HSE06 run on α-Al2O3 [R-3c], Ga-for-Al substitution complexed with a Zn-for-Al substitution, charge 0, spin 1/2, about C1 symmetry, nucleus: O with 3 Al at 1.84 to 1.92 Å and 1 Zn at 2.16 Å, 2.66 Å from the atom with the most spin (remark: HSE06, which gave the structure, may spread the hole too far) finished: PAW-sphere p spin population of the atom = 0.033 electrons